Simulation summary

Crystal  Space group  Method  Mean Bader charge (Ca) [e]  Mean Bader charge (La) [e]  Mean Bader charge (Ti) [e]  Mean Bader charge (O) [e]
Ti₄LaCa₃O₁₂  Pm, no. 6  r²SCAN+U  1.61  2.13  2.30  -1.35